DFT results

compound & theory & remark & static relative permittivity ε$_r$ \\
\hline
amorphous Si50Al33Y17 oxynitride with 30% N & DFT-r2SCAN & a learned potential made the glass & 9.10 \\
amorphous Hf57Ti23La20 oxide & DFT-r2SCAN & a learned potential made the glass & 22.6 \\